First-principles data

Crystal	Space group	Case	Functional	Remark	Result
Nb3VO8	No. 65	-	vdW-DF	not the ground state; doubtful: it includes the strain energy of another functional's geometry	energy of formation -2.77 eV per atom
Mn2AsPO8	No. 7	-	DFT (r2SCAN)	-	largest spin moment on one atom 3.770 μB
SnGe4Te5	No. 8	-	AM05	-	calculated band gap 0.23 eV
In3GaN4	No. 6	-1% biaxial strain in the (010) plane	PET-MAD-S 1.6+D3(BJ) (machine-learned potential)	-	volume 14.1 Å³ per atom
CaAl2HfO6	No. 121	-	MACE-MPA-0 (machine-learned potential)	-	volume 10.0 Å³ per atom
BiInBr6	-	atomically thin sheet, +2.4% biaxial strain in its plane	DFT (LDA)	-	energy relative to the unstrained cell 3.669 meV/atom; mean in-plane stress, positive in tension 0.450 N/m
Ta2NbC3	No. 139	-	rSCAN	doubtful: it includes the strain energy of another functional's geometry	energy of formation -0.74 eV per atom
Li3Bi	P63/mmc	+0.8% uniaxial strain along [11-20]	vdW-DF-C09	-	volume 21.4 Å³ per atom
ZrTa4C5	No. 12	-	PET-OMat-S (machine-learned potential)	without LO-TO splitting	top optical phonon 640 cm⁻¹
Zn2GeHfO6	No. 146	-	AM05	-	volume 10.7 Å³ per atom
Cr3PO7	R3m	-	PBE+U	-	volume 12.1 Å³ per atom
Al4PAs3	No. 8	-	DFT (r2SCAN)	-	energy of formation -0.65 eV per atom
CaBaH4	No. 187	-	DFT-PBEsol	-	hole mass (harmonic mean over directions) 0.251 m_e
Ga3AlO6	No. 146	+3% biaxial strain in the (0001) plane	PBE+D3(BJ)	-	mean electron mass 0.23 electron masses
Cs3AgO	P63/mmc	-3% biaxial strain in the (10-10) plane	DFT-PBEsol	-	lattice constant c 6.861 Å; density 4.725 g/cm³; mean distance to the nearest neighbour 2.981 Å; shortest distance from Cs to its first shell of neighbours 2.758 Å; longest distance from Cs to its first shell of neighbours 2.778 Å; strain normal to the (10-10) plane 1.276 %
W3GeSi5	No. 8	+1.5% uniaxial strain along [010]	DFT (r2SCAN)	doubtful	density of states within about 0.2 eV of the Fermi level 0.077 states/eV per atom